## SiH3SiHSiH3* decomposition to SiH3SiH* + SiH3* on an Si-terminated PtSi(011) slab with axes labelled so that b < a < c
harmonic transition-state theory on rev-vdW-DF2 results
remark: this method missed its lab check on barriers; an earlier saddle may be higher
log10 of the forward rate constant in s⁻¹ (200 °C): 5.0
log10 of the forward rate constant in s⁻¹ (300 °C): 6.2
log10 of the forward rate constant in s⁻¹ (400 °C): 7.1
log10 of the backward rate constant in s⁻¹ (300 °C, per site at unit coverages): 2.4

## CH3CH(CH3)NH2 adsorbed on Al/Ni-terminated NiAl(110)
rev-vdW-DF2 results
remark: this method missed its lab check on binding energies
harmonic free energy of adsorption at 10 Pa (200 °C): 0.15 eV
harmonic free energy of adsorption at 10 Pa (300 °C): 0.40 eV
harmonic free energy of adsorption at 10 Pa (400 °C): 0.65 eV

## t-HfO2:Gd (P42/nmc) with 6.25% Gd on the cation sublattice and 1.56% charge-compensating V_O on the O sublattice, epitaxially strained to the (001) plane of the polar phase at +1% biaxial strain, in its own lowest-energy orientation, single Hf30Gd2O63 SQS
r²SCAN results
remark: the same calculation in r2SCAN+rVV10 missed its lab check; the tetragonal cell is distorted, and is tetragonal only on average
mean static permittivity (at fixed strain): 17.3
static permittivity normal to the film (at fixed strain, with its fourfold axis in the film's plane): 19.6
lowest principal static permittivity (at fixed strain): 13.5
middle principal static permittivity (at fixed strain): 18.1
highest principal static permittivity (at fixed strain): 20.2

## Cl on O's site in a stack of amorphous SiO2 between W(110) electrodes with 1.8 more O per nm², 2.2 Å from the outermost atomic plane of the electrode at interface 1, coordinated by 1 Si and 2 W, 8.8×10¹³ cm⁻²
r²SCAN results
remark: one site in one model; the defect moves or rebonds away from this site; not checked against measurements
formation energy at the electrode's Fermi level (against Cl2 molecules and O2 molecules): 1.55 eV